Computed values

We ran transition-state theory on rev-vdW-DF2//r2SCAN+rVV10 on (cyclopentadienyl)tris(dimethylamido)zirconium adsorbed on a full inhibitor layer of aniline (bound by aniline + OH* → C6H6N* + H2O; 4.2 per nm²) on OH-terminated amorphous HfO$_{2}$ (6.7 OH nm⁻²) (1.19 nm² supercell, gas pressure 10 Pa) (remark: not checked against measurements; one patch of a glass that a learned potential made; with estimated vibrations) and found that its common logarithm of the fraction of sites occupied by the intact molecule at equilibrium at 250 °C, disregarding reactions is -9.7.